First-principles data

gaseous SiHSiH | ωB97M-V//ωB97X-D3(BJ) (remark: not checked against measurements) | adiabatic IE: 8.03 eV
gaseous GeHFCl2, name: dichlorofluorogermane | CCSD(T)//ωB97X-D3(BJ) (remark: not checked against measurements) | adiabatic IE: 11.53 eV | adiabatic electron affinity (AEA): 1.14 eV | anion vertical electron detachment energy (VEDE): 3.18 eV
gaseous Ni(MeCp), name: (methylcyclopentadienyl)nickel | PBE0-D3(BJ)//ωB97X-D3(BJ) (remark: a ground state's spin is unsure) | adiabatic IE: 6.54 eV
gaseous Pd(OAc), name: (acetato)palladium | PBE0-D3(BJ)//ωB97X-D3(BJ) (remark: not checked against measurements) | adiabatic IE: 8.52 eV | adiabatic electron affinity (rearranged anion): 1.31 eV | vertical electron detachment energy of the rearranged anion: 2.25 eV